Crystal  Space group  System  experimental value  Method  Remark  Work function [eV]
IrCu  P4/mmm  (110) surface, 15.0 Å film  -  PBEsol  -  5.29
Ti3TeS2Se3  -  two-dimensional crystal  -  PBE  doubtful  5.18
Pd5AlI2  -  Te-for-I substitution (Te_I) in a sheet, site fraction 1/8  -  r2SCAN  doubtful  4.61
FeCoNi(100) surface  C2/m  5.9 Å thick  -  r2SCAN  doubtful  4.85
Be2Co4GaGe(11-20) surface  R-3m  9.6 Å thick  -  PBEsol  -  5.00
LiC6(10-10) surface  P6/mmm  3.7 Å thick  -  optB88-vdW  -  6.55
eta-AuSn4(001) surface  Ccce  9.8 Å thick  -  PBE  -  4.30
SiC (carborundum)  R-3m  (11-20) facet, 13.9 Å thick  SiC (alpha, P63mc): work function = 4.6 eV (300 K)  PBE  -  4.81
B2 ScRu(110) surface  -  4.5 Å thick  -  PBE  -  3.84
hexagonal zinc thioindate  P63mc  two-dimensional crystal, number of layers: 2  -  PBE+D3(BJ)  doubtful  6.87
TiNbSi2(010) surface  Cmmm  6.7 Å thick  -  PBEsol  -  3.92
Au (gold)  Fm-3m  (001) facet, 8.2 Å thick  work function = 5.47 eV (fcc, single crystal, (001) face)  RPBE  -  4.87
marcasite-type ruthenium diantimonide(010) surface  -  10.0 Å thick  -  PBEsol  -  4.68
ScAg2Al  Fm-3m  (110) surface, 6.9 Å film  -  PBE  -  3.60
InCu3O2(0001) surface  R-3m  9.7 Å thick  -  PBEsol  -  4.71
Co (cobalt metal)  -  (001)-cut slab, ≈12 Å thick, Co → Ni substitution at the outermost Co sites  -  PBE  -  4.79
W2MoGeSi5(010) surface  Cm  9.1 Å thick  -  r2SCAN+SOC  -  4.29
TaW6(001) surface  C2/m  7.0 Å thick  -  PBE  -  3.50
Co4HfZrSi4(010) surface  C2/m  7.4 Å thick  -  r2SCAN  -  4.56
ZrN (zirconium(III) nitride)  -  (10-10)-cut slab, approximately 8 Å thick  -  r2SCAN  -  3.58
B2 MnRh(110) surface  -  16.7 Å thick  -  LDA  -  5.01
Hf2TaS5Se  Cm  two-dimensional crystal, number of layers: 2  -  PBE+D3(BJ)  doubtful  5.10
Ni2B (dinickel boride)  I4/mcm  (100) facet, 7.4 Å thick  -  LDA  -  4.54
ReSTe(001) surface  F-43m  10.0 Å thick  -  r2SCAN  -  4.68
CuO (copper monoxide)  P42/mmc  (101) facet, 12.6 Å thick  CuO (C2/c): work function = 5.34 eV (photoelectric threshold of semiconductor, surface possibly not fully clean)  r2SCAN  -  5.48
LiPt  -  (11-20)-cut slab, ≈8 Å thick, Li → Au substitution at the outermost Li sites  -  PBEsol  -  5.17
CrB-type ZrNi(001) surface  -  8.0 Å thick  -  PBE  -  3.88
HfTi2N3  I4/mmm  (110) surface, 4.3 Å film  -  AM05  -  2.02
Ti3CN2(10-10) surface  P-3m1  7.9 Å thick  -  PBEsol  -  3.58
MoSi2-type TaNi2(001) surface  -  3.9 Å thick  -  PBEsol  -  4.98
Ta2CrSi6(001) surface  C222  12.9 Å thick  -  PBE  doubtful  4.01
Mg2Sn2As3(11-20) surface  R3m  6.1 Å thick  -  PBEsol  -  4.22